Calculated properties

Within r2SCAN meta-GGA, a (110)-oriented ScHf2Ge4VSe12 surface in C2 is found to have an adsorption energy of whole H2O in r2SCAN of -1.07 eV. Within r2SCAN meta-GGA, a (110)-oriented V5S8 surface in C2/m is found to have an adsorption energy of whole H2O in r2SCAN of -0.66 eV. a (0001)-oriented TaVHgC surface in P-3m1 was studied in r2SCAN meta-GGA, where its adsorption energy of whole H2O in r2SCAN equals -0.20 eV. a (001)-oriented TiMoSb surface in I4/mmm was studied in r2SCAN meta-GGA, where its adsorption energy of whole H2O in r2SCAN equals -0.82 eV.